Computed values

Calculations on the band of the skeletal bend at Si bonded to C and three O (mixed with the skeletal bend at C bonded to two C and Si; skeletal bend at CH bonded to two C; one mode per cell) at the reacting site after the step O-H* + SiPh(OMe)3 → O-SiPh(OMe)2* + MeOH on α-cristobalite SiO2(101) with a single-silanol density of 4.9 nm⁻² (1.6 nm² cell) with r²SCAN+rVV10 (remark: not checked against measurements; the product may have lower forms) yield an out-of-plane IR intensity per cell of 0.1 km/mol.
With rev-vdW-DF2, we obtain for the band of the scissor of SiH2 bonded to Ge and Si (one mode per cell) at the reacting site after the step Si2H6(g) → Si2H5* + H* (at the two atoms of one dimer (bare Si and bare Ge)) on Si(001)-(2×1) slab with the remaining surface sites passivated by hydrogen (2.4 nm² cell) (remark: not checked against measurements; the product may have lower forms) an out-of-plane IR intensity per cell of 11 km/mol.
With r²SCAN+rVV10, we obtain for the band of the scissor of CH2 bonded to C and N (mixed with the antisymmetric deformation of CH3 bonded to N; 2 modes per cell) at the reacting site after the step N-H* + Hf(NEtMe)4 → N-Hf(NEtMe)3* + HNEtMe on β-Si3N4(0001) with surface densities of 6.0 nm⁻² for NH2 and 6.0 nm⁻² for NH (1.5 nm² cell) (remark: not checked against measurements; the product may have lower forms) an out-of-plane IR intensity per cell of 0.7 km/mol.